optB88-vdW//r2SCAN+rVV10 predicts that the reaction MoO2Cl2 → MoO2Cl* + Cl* at a full inhibitor layer of trimethoxy(phenyl)silane (bound by SiPh(OMe)3 → SiC9H13O3* + ½ H2; 1.3 per nm²) on bare Mo(110) slab (1.54 nm² periodic slab model) (remark: not checked against measurements; an unconfirmed saddle) has a transition-state energy (relative to the separated reactants) of -4.12 eV and an activation barrier (from the adsorbed state) of 0.22 eV.